[HSE06 ΔSCF on r²SCAN+rVV10 geometries] HfO2(001) (monoclinic, clean surface), C atom (bonded to H, 2 C and Hf; one of 5 alike) of intact adsorbed HfCp(NMe2)3, surface coverage 0.95 nm⁻² (remark: not checked against measurements; the surface is metastable, as it has a lower form; partly dissociated, with a bond stretched by over 18%; a bond of the surface opens): C 1s core-level shift (CLS) referenced to the C atom with H, 2 C and Hf neighbors in an isolated HfCp(NMe2)3 molecule = -0.35 eV